First-principles data

According to r²SCAN with HSE06 band edges, the point defect Sn_In in CuAu-type GaInP2 has a trap level Et − Ev (+1/0) of 1.74 eV and a trap depth Ec − Et (+1/0) of 0.01 eV.

According to HSE06, F on O's site next to Nb on Hf's site in monoclinic HfO2 (P21/c) has a binding energy of the complex (energy released on pairing) for (F_O–Nb_Hf) (q = +2) formed from F_O (q = +1) + Nb_Hf (q = +1) of -0.34 eV, a binding energy of the complex (energy released on pairing) for (F_O–Nb_Hf) (q = +1) formed from F_O (q = +1) + Nb_Hf (q = 0) of 0.02 eV and a binding energy of the complex (energy released on pairing) for (F_O–Nb_Hf) (q = 0) formed from F_O (q = +1) + Nb_Hf (q = -1) of 0.45 eV.

According to r²SCAN+rVV10, the (001) surface of Pb9O4Br10 (P4/n) (ending in Br (out of 5 Br) over half a plane of Br, 4 Br (out of 5 Br) and 4 Pb) has a surface energy γ of 0.35 J m-2.

According to r2SCAN, a random alloy of Bi2O2Te0.125Se0.875 (No. 139) has a formation energy of -1.03 eV atom⁻¹.